Calculated properties

Calculations on W on the Si site in 4H-SiC (4H polytype, quasi-cubic (k) Si site, charge +2) with r2SCAN + T-matrix (remark: not checked against measurements; the defect's scattering is probably a little low; a charged defect's resonance can depend on the cell's size) yield a minimum resonant phonon-scattering frequency, sharp or broad, from the phase shifts δ(ω) of 3.8 THz.